First-principles data

| formula | case | theory | remark | total electron-impact ionization cross section Q_ion(100 eV) [Å²] | total electron-impact ionization cross section Q_ion(200 eV) [Å²] | total electron-impact ionization cross section Q_ion(500 eV) [Å²] | total electron-impact ionization cross section Q_ion(1000 eV) [Å²] |
|---|---|---|---|---|---|---|---|
| gaseous ScCl3(CO) | name: carbonyltrichloroscandium | binary-encounter-Bethe (BEB) theory on G0W0 levels//ωB97X-D3(BJ) | not checked against measurements | 15.8 | 12.5 | 7.29 | 4.41 |